Computed values

According to PET-OMAD-S+D3(BJ) (machine-learned potential), Ca2SCl2 (P-3m1, no. 164) has a mean atomic volume of 23.8 Å³/atom.
At the HSE06 hybrid DFT level, Zr2MoAu (Fm-3m, no. 225) (biaxially strained by +1% in the (001) plane) shows a mean atomic volume of 19.1 Å³/atom.
According to rSCAN, WMoGa (I4mm, no. 107) has a density of states within about 0.2 eV of the Fermi energy of 0.781 states/eV per atom and an average electron speed at the Fermi level of 3.733 10⁵ m/s.
At the MS0 level, SrZn2GaSi (I4mm, no. 107) (under uniaxial strain of +0.8% in the [100] direction) shows a density of states within about 0.2 eV of the Fermi energy of 0.238 states/eV per atom, a total energy per atom referenced to zero strain of -0.017 meV per atom and a uniaxial stress (tension positive) of 0.736 GPa.
According to HSE06 hybrid DFT, B2NP (R3m, no. 160) (biaxially strained by +1.5% in the (0001) plane) has a computed E_g^dir of 2.266 eV, a total energy per atom referenced to zero strain of 6.604 meV per atom and a mean biaxial stress (tension positive) of 7.928 GPa.
At the HSE06 hybrid DFT level, ScTaO4 (I41/a, no. 88) shows a computed E_g^dir of 5.865 eV.
According to r2SCAN meta-GGA, Ba2SrPbTe3S (Pm, no. 6) has a low-frequency dielectric constant of 15.8.
At the PET-OMAD-S (machine-learned potential) level, Pb3CdSe2Te2 (R-3m) shows a ΔE_f of -0.42 eV/atom.
According to r2SCAN meta-GGA, BeCdZn2S4 (R3m) has a mean atomic volume of 19.6 Å³/atom.
According to HSE06 hybrid DFT, CdZn6S7 (R3m, no. 160) (remark: without LO-TO splitting) has a highest-frequency Γ mode without LO–TO splitting of 346 cm^-1.
According to r2SCAN meta-GGA, Zr2Pt2GaSb (I-42d, no. 122) (uniaxial ε_[110] = +2.4%, ε_⊥ = 0) (remark: without LO-TO splitting) has a highest-frequency Γ mode without LO–TO splitting of 226 cm^-1.
According to PET-OMAD-S+D3(BJ) (machine-learned potential), Cu3VSSe3 (R3m, no. 160) has a G_VRH of 24.25 GPa, a Young's modulus (Voigt–Reuss–Hill average) of 62.17 GPa, a c11 of 82.15 GPa, a c12 of 31.53 GPa, a c13 of 33.38 GPa and a c33 of 67.49 GPa.
According to rVV10, SbSeCl (C2/m, no. 12) has a minimum optical phonon frequency ω_min at the Γ point (imaginary modes negative) of 46.72 cm^-1.
At the PET-OMat-S (machine-learned potential) level, YScAu4 (C2/m, no. 12) shows a K_0 of 106 GPa.
According to SevenNet-0 (machine-learned potential), Fe2CoPt6Ni3 (C2/m, no. 12) has a mean atomic volume of 13.5 Å³/atom.
At the r2SCAN meta-GGA level, ordered In0.5Ga0.5Sn (P4/mmm, no. 123) shows a ΔE_f of 0.16 eV/atom.
According to HSE06 hybrid DFT, ZrNiZnAl (P-3m1, no. 164) has a density of states within about 0.2 eV of the Fermi energy of 0.361 states/eV per atom, a G_VRH of 67.24 GPa, a Young's modulus (Voigt–Reuss–Hill average) of 170.9 GPa, a c11 of 228.2 GPa, a c12 of 78.32 GPa and a c13 of 73.49 GPa.
At the Tersoff (force field) level, ordered Ge0.25Si0.75 (I-42d, no. 122) (uniaxial ε_[100] = +3%, ε_⊥ = 0) shows a total energy per atom referenced to zero strain of 7.996 meV per atom and a uniaxial stress (tension positive) of 4.080 GPa.
According to PET-OMAD-S (machine-learned potential), MgGa2PbN4 (I-42m, no. 121) (fixed MgGa2SnN4 cell) has a minimum optical phonon frequency ω_min at the Γ point (imaginary modes negative) of 127.0 cm^-1.
According to SCAN, α-GeTe (R3m) has a computed band-gap energy of 0.42 eV. Measurements on it find an optical gap of 0.8 eV (crystalline, approximate absorption edge, probably Burstein-shifted above the true gap).
At the revTPSS level, Cd2HgSe2S (Cm, no. 8) (remark: doubtful: it includes the strain energy of another functional's geometry) shows a ΔE_f of -0.41 eV/atom.
According to r2SCAN meta-GGA, NiAg2In (I4/mmm, no. 139) has a mass density of 9.890 g cm⁻³, a mean distance to the closest neighbouring atom of 2.771 Å, an a-axis lattice constant of 3.918 Å, a unit-cell edge length c of 8.512 Å and a mean Ni-site bond distance (CN = 12) of 2.852 Å.
According to DFT (PBEsol), CdSnO3 (P21/m, no. 11) (remark: doubtful) has a relative permittivity ε_r (electronic contribution, averaged over directions) of 4.626 and a directionally averaged long-wavelength refractive index of 2.151.
According to DFT (PBEsol), BaTa2O6 (P-31m, no. 162) (biaxially strained by +1.6% in the (0001) plane) has a minimum optical phonon frequency ω_min at the Γ point (imaginary modes negative) of 23.39 cm^-1, a direction-averaged lattice contribution to the thermal conductivity at 300 K of 3.162 W/(m K), a phonon thermal conductivity perpendicular to the c-axis at 300 K of 3.909 W/(m K), a c-axis component of the lattice thermal conductivity tensor at 300 K of 1.666 W/(m K) and a lattice thermal conductivity (κ_xx + κ_yy + κ_zz)/3 at 300 K with one isotope per element of 3.165 W/(m K).
According to HSE06+BSE, YInSbAsO8 (I-4m2, no. 119) has a n at 589 nm including e–h interaction of 2.029.
At the HSE06 hybrid DFT level, ordered Hf0.75Ti0.25Se1.25Te0.75 (P3m1, no. 156) (remark: doubtful: it includes the strain energy of another functional's geometry) shows a ΔE_f of -1.26 eV/atom.
At the r2SCAN meta-GGA level, Cu2ZnGeSeS3 (Cm) shows a hole effective mass m_h* harmonically averaged over directions of 0.342 m_e, a highest phonon frequency at q = 0 for the cell used in the calculation of 361.0 cm^-1 and a ΔH_mix relative to Cu2ZnGeSe4 (I-42m) and Cu2ZnGeS4 (I-42m) of 4.537 meV per atom.
At the r2SCAN meta-GGA level, TaV2C2 (R-3m, no. 166) shows a phonon-limited basal-plane resistivity at 300 K of 17.93 uOhm cm, an e-ph resistivity at 300 K (I ∥ c) of 16.03 uOhm cm, a λ_e-ph of 0.392 and an electron mean free path at 300 K of 6.438 nm.
At the r2SCAN+rVV10 level, K2SeSO5 (P1, no. 1) shows a ΔE_f of -1.54 eV/atom.
According to DFT (PBEsol), In3GaNAs3 (R3m, no. 160) has a density of states within about 0.2 eV of the Fermi energy of 0.134 states/eV per atom.
According to MS-PBEl, PtS (P42/mmc) (-4.5% biaxial strain in the (100) plane, other dimensions held) has a computed band-gap energy of 0.70 eV. As measured, unstrained PtS (P42/mmc) has an optical gap of 0.8 eV (300 K, direct).
At the HISS level, B11 TiAg (P4/nmm, no. 129) (under uniaxial strain of +2.4% in the [110] direction) shows a computed band-gap energy of 0.00 eV.